crystal  space group  theory  result
Gd2Th4O11  Cm  r²SCAN  mass per unit volume 9.13 g/cc; signed distance to the hull of all other phases (positive above) 46 meV/atom; crystal binding energy relative to isolated atoms 7.72 eV/atom
Sr3CdCl8  R-3m, #166  vdW-DF3-opt2  mass per unit volume 3.43 g/cc; signed distance to the hull of all other phases (positive above) 65 meV/atom